[r2SCAN meta-GGA] dipalladium trioxide (space group Cmmm): mean Bader effective charge QB of Pd = 1.25 e, mean Bader effective charge QB of O = -0.84 e